Compound	Space group	System	Theory	Remark	Result
dissociation of adsorbed CCHCCHC to adsorbed CCHC and CHC on Si-terminated TiSi(210) (lattice constants b < c < a)	-	-	rev-vdW-DF2	the barrier may be too low, as DFT didn't follow the whole path	stretched C–C distance of the dissociating bond in the transition state 2.22 angstrom; rigid-slab imaginary frequency at the first-order saddle point, given as a positive number 155 cm^-1; net charge on the adsorbate at the saddle point (Bader partitioning) -3.47 e; zero-point energy contribution to the forward activation barrier -0.08 eV
the reaction RuO4* → RuO3* + O* on Ru(0001) precovered with 11.8 H per nm²	-	1.02 nm² cell	rev-vdW-DF2	this method missed its lab check on clean surfaces' barriers	transition-state energy relative to the gas-phase reactant -3.18 eV
ionization of aqueous C₆H₆O₂ to C₆H₅O₂⁻ and H⁺	-	ligand, in any protonation state: catecholate	PBE0-D3(BJ)/SMD//B3LYP-D4 with 12 explicit outer waters	the method's mean absolute error on like measurements is 1.6 log units	pKa value at 25 °C 7.6
diamond-cubic germanium	No. 227	Hf at a substitutional site, uncharged defect, hafnium relaxed away from the ideal site, effectively an interstitial with an adjacent vacancy	GGA-PBEsol	rough, as its electronic state depends on the k-points; the host's gap nearly or wholly closes in this functional; rough, as an atom is too loosely held to be harmonic; sensitive to a small gap between the defect's levels	smallest eigenvalue of the on-site force-constant matrix of Hf 10.3 eV/Å²; intermediate principal on-site spring constant k_mid of hafnium 12.4 eV/Å²; on-site IFC of Hf (stiffest axis) 13.2 eV/Å²